When monoclinic CrCs2Cl4F2 [C2/m] is calculated with r²SCAN+U+rVV10, the effective DOS Nv (T = 300 K) is 2.3e+20 per cm³, the valence-band separation Ev1 − Ev2 within the VBM spin channel is 0.08 eV and the E_VBM − E_VBM(opposite spin) is 0.02 eV.
We ran DFT (r2SCAN) on monoclinic HgK3F7 [Cm] and found that its effective DOS Nv (T = 300 K) is 4e+20 per cm³, its valence-band separation Ev1 − Ev2 within the VBM spin channel is 0.23 eV and its E_VBM − E_VBM(opposite spin) is 0.28 eV.
We ran r²SCAN+U on orthorhombic Fe4MnSr5O10 [Fmmm] and found that its effective DOS Nv (T = 300 K) is 1.8e+20 per cm³, its valence-band separation Ev1 − Ev2 within the VBM spin channel is 0.59 eV and its E_VBM − E_VBM(opposite spin) is 0.07 eV.
When monoclinic WAmSrNaO6 [Cm] is calculated with DFT (r2SCAN), the effective DOS Nv (T = 300 K) is 4.1e+20 per cm³, the valence-band separation Ev1 − Ev2 within the VBM spin channel is 0.00 eV and the E_VBM − E_VBM(opposite spin) is 1.57 eV.